Computed values

We ran PBE on iridium (111) with an overlayer of copper (strain −1%, temperature 150 °C, pressure 10000 Pa) (remark: counted from water less hydrogen) and found that its ΔE_O is 0.57 eV.
When Ba2TaSbO6 (Fm-3m) is calculated with DFT (r2SCAN), the cell volume per atom is 15.5 Å³ per atom.
We ran hybrid DFT (HSE06) on Tl2ZrS3 (P21/m) and found that its calculated smallest direct band-gap energy Eg,dir is 1.42 eV.
When Ba1 Bi1 I1 O2 (Cmcm, no. 63) is calculated with DFT (r2SCAN), the effective hole mass mh* along the direction of largest mass is 36.54 m₀, the VB1–VB2 splitting at the VBM is 0.54 eV, the smallest splitting between the lowest and next conduction bands near the conduction band minimum is 0.40 eV and the smallest energy separation to the next band among states near the valence band maximum is 0.37 eV.
We ran r2SCAN+rVV10 on B2 VRu and found that its D_calc is 9.46 g/cm³, its cohesive energy (E_coh) is 6.12 eV per atom and its density of states at the Fermi level is 0.97 per eV per atom.
We ran r2SCAN+rVV10 on TiTaS4 (titanium tantalum sulfide) (C2/m, no. 12) and found that its net magnetic moment μ is 0.00 Bohr magnetons per atom.
When Mg1 O7 P2 Sr1 (P-1, no. 2) is calculated with r2SCAN+rVV10, the net magnetic moment μ is 0.00 Bohr magnetons per atom.
When B6 Br1 K3 O10 (R3m, no. 160) is calculated with r2SCAN+U ΔSCF, scaled to measurement, the lowest Eu²⁺ 4f–5d absorption energy is 3.11 eV and the energy of the radiative 5d → 4f transition of divalent europium is 2.73 eV.